Ba2MgC6O6N6 (space group R-3), substitutional La impurity at the Ba site | r2SCAN with HSE06 band edges (remark: further charges may be stable) | number of singly occupied orbitals in the +1 charge state 0.00 | number of singly occupied orbitals in the 0 charge state 1
LiSbF6 (space group R-3), (10-14)-oriented surface, terminated by F over F, from the bulk band edges | DFT-HSE06 | electron affinity (EA) 4.7 eV
α-Al2O3 (space group R-3c), substitutional Y impurity at the Al site complexed with the O self-interstitial | DFT-HSE06 | net magnetic moment of the defect with charge +2 2 μ_B | net magnetic moment of the defect with charge +1 1 μ_B | net magnetic moment of the defect with charge 0 0 μ_B
Ga3AlN4 (space group Cm), substitutional Mg impurity at the Ga site, site 2a at 0.25 0 0.58 | r2SCAN with HSE06 band edges (remark: further charges may be stable) | transition level ε(0/−) measured from the VBM 0.59 eV | transition level ε(0/−) measured down from the CBM 3.13 eV